| Compound | Space group | Case | Functional | Result |
|---|---|---|---|---|
| CuBeO2 | P42/mmc | temperature: 300 | Boltzmann equation in r2SCAN+U | mean phonon Γ/ω at 300 K (r2SCAN+U BTE) 0.50 %; κ_C/(κ_P + κ_C) at T = 300 K (r2SCAN+U phonon BTE) 0.00 % |
| Fe2GaLiO8Rh2 | P43212, no. 96 | temperature: 300, grain: 50 | Boltzmann equation in r2SCAN+U | mean phonon Γ/ω at 300 K (r2SCAN+U BTE) 1.10 %; κ_C/(κ_P + κ_C) at T = 300 K (r2SCAN+U phonon BTE) 2.21 % |
| 2H-CrCuO2 | - | temperature: 300 | Boltzmann equation in r2SCAN+U | mean phonon Γ/ω at 300 K (r2SCAN+U BTE) 0.73 %; κ_C/(κ_P + κ_C) at T = 300 K (r2SCAN+U phonon BTE) 0.34 % |
| ilmenite-type MgMnO3 | - | temperature: 300 | Boltzmann equation in r2SCAN+U | mean phonon Γ/ω at 300 K (r2SCAN+U BTE) 0.80 %; κ_C/(κ_P + κ_C) at T = 300 K (r2SCAN+U phonon BTE) 1.00 % |
| MoO4Ta | I41md, no. 109 | temperature: 300 | Boltzmann equation in r2SCAN+U | mean phonon Γ/ω at 300 K (r2SCAN+U BTE) 1.14 %; κ_C/(κ_P + κ_C) at T = 300 K (r2SCAN+U phonon BTE) 2.24 % |
| RbCu3O2 | P-3m1 | temperature: 300 | Boltzmann equation in r2SCAN+U | mean phonon Γ/ω at 300 K (r2SCAN+U BTE) 8.30 % |
| V2SiO4 | Fd-3m | temperature: 300 | Boltzmann equation in r2SCAN+U | mean phonon Γ/ω at 300 K (r2SCAN+U BTE) 0.62 %; κ_C/(κ_P + κ_C) at T = 300 K (r2SCAN+U phonon BTE) 1.26 % |
| GaMoO3 | P63/mmc, no. 194 | temperature: 300 | Boltzmann equation in r2SCAN+U | mean phonon Γ/ω at 300 K (r2SCAN+U BTE) 0.85 %; κ_C/(κ_P + κ_C) at T = 300 K (r2SCAN+U phonon BTE) 0.53 % |
| spinel Fe2MgO4 | - | temperature: 300 | Boltzmann equation in r2SCAN+U | mean phonon Γ/ω at 300 K (r2SCAN+U BTE) 1.71 %; κ_C/(κ_P + κ_C) at T = 300 K (r2SCAN+U phonon BTE) 3.25 % |
| AlF6LiMn | P321, no. 150 | temperature: 300 | Boltzmann equation in r2SCAN+U | mean phonon Γ/ω at 300 K (r2SCAN+U BTE) 3.56 %; κ_C/(κ_P + κ_C) at T = 300 K (r2SCAN+U phonon BTE) 22.12 % |